Simulation summary

| compound | space group | system | method | remark | result |
|---|---|---|---|---|---|
| P4/mmm MnPt(001) on P-4m2 AlGaAs2(001) [zincblende (100)] | - | - | r²SCAN+rVV10 with HSE06 band edges | this method failed a lab check: a barrier's change between two metals on one substrate | n-type barrier height 1.32 eV; p-type barrier height 0.43 eV |
| Au2TeS | Cm | - | r²SCAN+rVV10 | - | one-dimensional r.m.s. amplitude of vibration of gold atoms at 0 K 0.039 Å; one-dimensional r.m.s. amplitude of vibration of tellurium atoms at 0 K 0.038 Å; one-dimensional r.m.s. amplitude of vibration of sulfur atoms at 0 K 0.051 Å |
| C17H17ClN2O2 | Pc | - | r²SCAN+rVV10 shifted to the HSE06 gap | - | νd 6.4 |
| ordered Sr1.5Ca0.5Au | C2/m | - | r²SCAN | - | density of states at the Fermi level 0.69 per eV per atom; γ_bare 4.92 mJ/(mol K²) |
| Ba4Ag | I4/m | - | r²SCAN | - | electric field gradient Vzz at Ba -3.46 ×10²¹ V/m²; EFG asymmetry (Ba) 0.81; magnitude of CQ(Ba) 19.8 MHz; highest Ba NQR frequency 10.9 MHz; electric field gradient Vzz at Ag -1.08 ×10²¹ V/m²; EFG asymmetry (Ag) 0.00 |
| MgGeN2 | Cm | - | r²SCAN | - | rms vibrational amplitude of Mg in the a direction at 298 K 0.072 Å; rms vibrational amplitude of Mg in the b direction at 298 K 0.071 Å; rms vibrational amplitude of magnesium in the c direction at 298 K 0.067 Å; rms vibrational amplitude of Ge in the a direction at 298 K 0.056 Å; rms vibrational amplitude of Ge in the b direction at 298 K 0.057 Å; rms vibrational amplitude of germanium in the c direction at 298 K 0.057 Å |
| Sc2Pd3Au2 | C2/m | - | r²SCAN | - | magnitude of CQ(Au) 126 MHz; highest Au NQR frequency 70.4 MHz |
| In0.4375Al0.375Ga0.1875P/In0.25Al0.75As, pseudomorphic on GaAs(001) | - | - | HSE06 with spin–orbit coupling | - | CBM of In0.25Al0.75As relative to In0.4375Al0.375Ga0.1875P -0.058 eV; theoretical energy gap of In0.4375Al0.375Ga0.1875P 2.233 eV |
| K3Cd2SbO6 | C2/m | Ba on K's site, site 4g at 0 0.32 0, in the growth that favours it most | r²SCAN with HSE06 band edges | - | E_form at the VBM (q = 0) 1.55 eV |
| scheelite HfGeO4 | - | Sb_{Ge} defect, in the growth that favours it most | r²SCAN with HSE06 band edges | further charges may be stable | formation energy (EF = Eg/2) 1.00 eV |
| C4H8Cl2CoO2 | C2/c | at 300 K | r²SCAN+rVV10 | - | % of heat-carrying phonon scattering from 4ph processes 42; 100 × κC/(κP + κC) 40 |
| Cs2PdHg2H4 | I4/mmm | - | r²SCAN | - | magnitude of CQ(Hg) 419 MHz; highest Hg NQR frequency 210 MHz |